harmonic transition-state theory on rev-vdW-DF2 run on surface decomposition of HCHO* to HCO* + H* on the Si termination of Mo3Si(110) (remark: this method missed its lab check on barriers) finished: log10 k_fwd (s⁻¹) at 200 °C = 8.1, log10 k_fwd (s⁻¹) at 300 °C = 9.0, log10 k_fwd (s⁻¹) at 400 °C = 9.6, log10 kb (s⁻¹ per site, unit coverages) at 300 °C = 11.5, log₁₀ of the surface reaction probability per collision from the gas phase at 300 °C = 0.0
a mean-field microkinetic model on r2SCAN+rVV10//rev-vdW-DF2 (worse than guessing on published processes) run on thermal atomic layer deposition of NbSi2 from NbF5, followed by SiH4 and then H2, on the Si-terminated NbSi2(10-12) surface, doses: 10 Pa for 2 s then 100 Pa for 10 s then 100 Pa for 10 s, with 5 s purges (remark: this model missed its lab check; saturation is unsure, as dense layers rebuild the surface; self-limited growth, off the film's composition) finished: net areal density of Nb atoms added per cycle at 100 °C = 2.4 atoms/nm², net areal density of Si atoms added per cycle at 100 °C = 1.5 atoms/nm²
a collision-limit estimate on PBE0-D3(BJ) run on gas-phase reaction [MoCl4]2 → 2 MoCl4 (remark: not checked against measurements; a ground state's spin is unsure; at the collision or kT/h limit) finished: upper limit of log10 k∞ (k∞ in s⁻¹) at 300 °C = 13.1
HSE run on hafnium zirconate in Pc, Va_O–Va_O center, polar orthorhombic phase, Hf and Zr in alternate (001) planes, charge -1, spin 1/2, on the O site with 2 Hf and 2 Zr at a mean 2.19 Å and the O site with 2 Hf and 2 Zr at a mean 2.19 Å, about C1 symmetry, nucleus: Hf with 5 O at 2.03 to 2.21 Å, 3.31 Å from the atom with the most spin (remark: this charge is never the stable one) finished: site spin magnetisation (Voronoi-cell integration) = 0.066 electrons, s-projected spin magnetization within the atom's PAW sphere = 0.002 electrons, Np↑ − Np↓ in the atom's PAW sphere = 0.003 electrons, d contribution to the site's PAW-sphere spin magnetisation = 0.016 electrons
HSE run on HfSiO4 in I41/amd, N on O's site next to a vacancy of O, charge +2, spin 1/2, about Cs symmetry, nucleus: O with 1 Si at 1.63 Å and 2 Hf at 2.12 to 2.30 Å, 2.71 Å from the atom with the most spin, mean of 2 alike finished: ¹⁷O A_iso = -12.7 MHz, A_dip(¹⁷O) (A∥ = A_iso + 2A_dip) = -5.27 MHz, site spin magnetisation (Voronoi-cell integration) = 0.030 electrons, s-projected spin magnetization within the atom's PAW sphere = 0.002 electrons, Np↑ − Np↓ in the atom's PAW sphere = 0.025 electrons
r2SCAN+rVV10//rev-vdW-DF2 run on surface reaction SiIOCH(CH2N(CH3)2)(CH3)(ads) → dmap(ads) + SiI(ads) on δ-Ni2Si(100) (Ni termination, b < a < c), dmap: 1-dimethylamino-2-propoxide (remark: not checked against measurements; a bond is so stretched that an adsorbate may be little more than its pieces) finished: reaction energy for separately adsorbed reactants and products = 0.18 eV
r2SCAN+rVV10 run on adsorbate-free AlN(10-10), etch step CHF3(g) → CF2 (near the surface, with no covalent bond to it) + F (on 1 Al) + H (on 1 N) (CHF3 breaking its C-F bond), 0.93 nm² cell finished: highest occupied level of the slab relative to the vacuum level before reaction = -5.85 eV, lowest unoccupied level of the slab relative to the vacuum level before reaction = -2.73 eV, Δμ⊥ per cell (initial surface → TS, outward positive) = 0.09 e Å
DD-r2SCAN run on wurtzite gallium mononitride in P63mc, point defect Cu_i, in its lowest form at each charge (remark: not checked against measurements) finished: lowest eigenvalue of the elastic dipole tensor in charge state +1, with the Fermi level at the VBM (positive for lattice expansion) = 11.1 eV, intermediate principal component of the defect elastic dipole in charge state +1, Fermi energy at the valence-band maximum, positive for a defect that expands the host = 15.1 eV, largest principal elastic dipole component, q = +1, Fermi level referenced to and set at the VBM (positive sign for lattice dilation) = 15.1 eV
RPBE//rev-vdW-DF2 run on loss of one H atom from adsorbed SiH4 to the W(110) surface, leaving SiH3* and H* (remark: it probably has a faster way to split) finished: activation energy (Ea) relative to the adsorbed reactant state = 0.03 eV, TS energy vs. gas-phase reactant = -2.07 eV
r²SCAN run on 3C-SiC (F-43m) with Al on 1.56% of the C sites (7.6×10²⁰ cm⁻³), periodic array of neutral dopants, at the undoped r2SCAN lattice, no spin-orbit coupling (remark: not checked against measurements) finished: magnetic moment per dopant atom = 1 μB, on-site magnetic moment of aluminum = 0.14 μB, magnetic moment on the neighbours of Al = 0.19 μB
r2SCAN on r2SCAN+rVV10 geometries run on Ir(111)-(2×2) with 0.25 ML of O in fcc sites, Cl atom (bonded to Mo, and to Ir of the surface; one of 2 alike) of intact adsorbed MoO2Cl2, coverage 0.98 per nm² (remark: a bond of the surface opens) finished: ground-state Bader charge of Cl = -0.43 e, net Bader charge of the core-ionized chlorine atom, core-hole charge included = 0.04 e, Bader electron gain ΔN of the adsorbate in response to core ionization (overestimates the transferred charge) = 0.61
rev-vdW-DF2 run on Al(C2H5)3F(ads) → Al(C2H5)2F(ads) + C2H5(ads) on Al3Ti(110) with Al termination finished: breaking Al-C bond distance at the TS = 2.45 Å, imaginary frequency of the transition state (magnitude, rigid slab) = 28 cm-1, net QTAIM charge on the adsorbate in the transition state = -1.04 e, ZPE(TS) − ZPE(reactant state) = 0.02 eV